## V_O with 2 N substituting for 2 adjacent O, near the amorphous SiO$_{2}$/amorphous InGaZnO$_{4}$ interface, distance from interface 1 into the amorphous InGaZnO$_{4}$: 1.3 Å
HISS results
remark: one site in one model; a metastable level in HSE06; the glass itself may hold the carrier; the defect moves or rebonds away from this site; a nearby site is lower; a lower state of another sort isn't counted; includes a wider rearrangement of the stack; an unsure charge correction; the same calculation in HSE06 missed its lab check
transition level above valence band of amorphous InGaZnO4 (+5/+4): 2.86 eV